First-principles data

Li3TcO5 (space group P1) | r2SCAN+rVV10 | ρ: 3.72 g/cm3 | E_coh: 4.73 eV/atom
hexagonal CeAsH (space group No. 194) | r2SCAN+rVV10 | ρ: 6.98 g/cm3 | decomposition energy (negative if stable): 33 meV/atom | E_coh: 4.36 eV/atom
tetragonal Ga2CuTi (space group No. 123) | GGA-PBE | ρ: 7.09 g/cm3 | decomposition energy (negative if stable): -36 meV/atom | E_coh: 3.88 eV/atom | electronic density of states at the Fermi level N(EF): 0.42 per eV per atom
monoclinic NbRbCl6 (space group No. 15) | r²SCAN | ρ: 2.87 g/cm3 | decomposition energy (negative if stable): -34 meV/atom | E_coh: 3.63 eV/atom
trigonal Pt4LaCs (space group No. 156) | r2SCAN+rVV10 | ρ: 9.34 g/cm3 | decomposition energy (negative if stable): 80 meV/atom | E_coh: 5.58 eV/atom | electronic density of states at the Fermi level N(EF): 0.73 per eV per atom
PtGaAl (space group R-3m) | r²SCAN | ρ: 9.36 g/cm3 | decomposition energy (negative if stable): 4 meV/atom | E_coh: 4.84 eV/atom | electronic density of states at the Fermi level N(EF): 0.36 per eV per atom
tetragonal ScNa2Br4F (space group No. 87) | r2SCAN+rVV10 | ρ: 3.22 g/cm3 | decomposition energy (negative if stable): 42 meV/atom | E_coh: 3.88 eV/atom
Sr5Ni3Ga2O14 (space group C2) | r²SCAN | ρ: 5.57 g/cm3 | decomposition energy (negative if stable): 46 meV/atom | E_coh: 5.00 eV/atom